SO<sub>3</sub> (sulfuric anhydride) [No. 14], point defect Se<sub>S</sub>, 1 out of 8
functional: OFR2
remark: doubtful: it includes the strain energy of another functional's geometry
energy of substitution: 2.76 eV

SnAs (tin monoarsenide), (100) film, approximately 8 Å thick, with In on the outermost Sn sites
functional: HSE06
remark: doubtful
N(E) within ~0.2 eV of E<sub>F</sub>: 0.263 states/eV per atom

La<sub>2</sub>Pd<sub>4</sub>AuSb<sub>3</sub> [No. 21], point defect Cd<sub>Sb</sub> (4-fold site), 1 out of 9
functional: r²SCAN+SOC
remark: doubtful: it includes the strain energy of another functional's geometry
energy of substitution: 0.87 eV

Cs2TcBr4I2 [I4/mmm], neutral Cs vacancy, 36-atom cell
functional: r²SCAN+SOC
remark: doubtful: a missing or small moment may come from starting with too little spin, or none
N(E) within ~0.4 eV of E<sub>F</sub>: 0.820 states/eV per atom